TASK gives a monoclinic MgAgF$_4$(001) slab [P2$_1$/c] (8.1 Å thick film) a calculated bandgap of 0.00 eV.
r2SCAN gives a neutral Bi-on-Sr antisite defect (site 2 of 4) in tetragonal Sr$_{10}$Bi$_4$O$_3$ [I4/mmm] (pure-element reservoirs, 34-atom supercell) (remark: doubtful) a ΔE$_f$ of -0.59 eV.
r²SCAN+D4 gives a monoclinic Cd$_2$Hg$_3$STe$_4$(010) slab [Cm] (9.0 Å thick film) an electron affinity of 4.12 eV.
PET-MAD-S 1.6 (machine-learned potential) predicts that tetragonal Zr$_{10}$AlSnSb$_4$ [I422] has a bulk elastic modulus of 104 GPa.
r²SCAN+rVV10 predicts that Co substituting for Mg in rhombohedral magnesium cyanamide [R$\bar{3}$m] (site fraction 1/16) has an energy of substitution of 3.51 eV.
PBEsol gives a tetragonal FeAuZn(001) slab [P4/nmm] (9.5 Å thick film) an E$_{surf}$ of 1.16 J/m².
r2SCAN gives H substituting for O (site 1 of 4) in monoclinic strontium dialuminate [C2/c] (site fraction 1/28) an energy of substitution of 7.68 eV.
PBEsol gives orthorhombic Co$_2$NiPt$_2$ [Amm2] (remark: doubtful: it relaxed to a cell whose proportions differ from the given one's by over 8%) a polycrystalline Poisson's ratio ν (Hill average) of 0.303, a speed of sound (longitudinal, polycrystalline) of 5.131 km/s, a transverse sound velocity v$_t$ of the polycrystalline aggregate of 2.727 km/s and a Debye temperature derived from elastic moduli of 391.1 K.
MACE-MPA-0 (machine-learned potential) predicts that P substituting for Sb in monoclinic Ga$_5$AlAs$_5$Sb [Cm] (site fraction 1/4) has an energy of substitution of -0.70 eV.
PET-OMat-S (machine-learned potential) gives Y5Au4Al [P4/mmm] a lowest zone-center optical phonon frequency (negative if imaginary) of 31.41 1/cm.
MACE-MPA-0 (machine-learned potential) predicts that rhombohedral MgIn$_2$SnO$_6$ [R3] has a bulk elastic modulus of 144 GPa.
r2SCAN gives tetragonal ordered Mg$_{1.5}$Zn$_{0.5}$Au [P4/mmm] a lattice constant a of 3.306 Å, a unit-cell parameter c of 9.580 Å, a D$_{calc}$ of 8.439 g/cm^3, a mean nearest-neighbour distance of 2.815 Å and a shortest interatomic contact of 2.799 Å.
r2SCAN gives orthorhombic Ru$_3$Co$_3$Ge$_2$Si$_4$ [Amm2] a DOS near E$_F$ (about ±0.4 eV) of 0.298 states/eV per atom, an electron spin polarization in an energy window around E$_F$ of 43.58 % and a maximum local spin moment of 1.075 μ_B.
r²SCAN+D3(BJ) predicts that a monoclinic lutetium pyrogermanate(110) slab [C2/m] (10.7 Å thick film) has an ionization energy of 7.08 eV.
LDA predicts that orthorhombic Ru$_2$B$_3$C [Fmm2] has a V/N of 8.5 Å³ per atom.
r2SCAN gives monoclinic Ba$_3$Cu$_6$Si$_2$Ge [C2/m] a D$_{calc}$ of 5.937 g/cm^3, a mean nearest-neighbour distance of 2.616 Å, a lattice constant a of 7.260 Å, a lattice parameter b of 12.57 Å, a unit-cell parameter c of 6.151 Å and a β (conventional cell) of 113.2 deg.
PBEsol predicts that orthorhombic Ti$_2$MnRh$_2$AuAlGa [I2$_1$2$_1$2$_1$] has a calculated bandgap of 0.00 eV.
HSE06 gives a tetragonal Nb$_4$MoGe$_3$(101) slab [I4/mcm] (6.8 Å thick film) a DOS near E$_F$ (about ±0.2 eV) of 0.421 states/eV per atom.
PBEsol gives K2Li3AgV2O8 [P-4] a V/N of 12.9 Å³ per atom.
r²SCAN+D3(BJ) gives a neutral Pt vacancy (next to 1 S and 5 Se) in monoclinic SnPt$_3$S$_3$Se$_5$ [Pm] (pure-element reservoirs, 24-atom supercell) a ΔE$_f$ of 3.65 eV.
r2SCAN predicts that V substituting for Ti in Ti2MoCo [Fm-3m] (1 in 16) has a lattice constant a of 6.082 Å, a mean dopant-site bond length (CN = 8) of 2.599 Å and a change in average atomic volume of -0.608 %.
mBEEF gives neutral antisite Cu on the Sr sublattice in CuSr2B2O6 [P2_1/c, No. 14] (44-atom cell) (remark: doubtful) a M$_{tot}$ per cell of 3 μ_B and a maximum local spin moment of 0.657 μ_B.
HISS gives Al substituting for B in cubic yttrium hexaboride [Pm$\bar{3}$m] (site fraction 1/24) a DOS near E$_F$ (about ±0.4 eV) of 0.117 states/eV per atom.
PBEsol gives a neutral Ta vacancy (site 1 of 3) in monoclinic Hf$_3$Ta$_4$NbC$_8$ [P2/m] (periodic cell with 32 atoms) a DOS near E$_F$ (about ±0.4 eV) of 0.246 states/eV per atom.
r2SCAN gives In4Bi2SeS7 [Cm] a formation energy per atom of -0.54 eV per atom.
PET-OMAD-S (machine-learned potential) predicts that Ta substituting for Sc (14-fold site) in tetragonal Sc$_3$VRu$_4$ [P4/mmm] (site fraction 1/12) has an energy of substitution of -0.35 eV.
LAK gives O substituting for C in TiTaCN [R3m] (1 in 7) (remark: doubtful: it includes the strain energy of another functional's geometry) an energy of substitution of -2.26 eV.
r2SCAN predicts that Rh5InAl4 [P4/mmm] has a DOS near E$_F$ (about ±0.4 eV) of 0.245 states/eV per atom.
HSE06 predicts that the (110) surface of Ti4RuAg [P4/mmm] (6.4 Å film) has a DOS near E$_F$ (about ±0.2 eV) of 0.659 states/eV per atom.
HISS+SOC gives trigonal InAlAsSb [P3m1] a calculated E$_g$^dir of 0.414 eV.
BLYP predicts that an orthorhombic AgInHfS$_3$(110) slab [Cmcm] (10.5 Å thick film) has an electron affinity of 4.00 eV.
mBEEF predicts that Ru substituting for Ir (next to 3 Al and 6 Th) in trigonal ThIrAl [P31m] (site fraction 1/9) (remark: doubtful: it includes the strain energy of another functional's geometry) has an energy of substitution of 0.89 eV.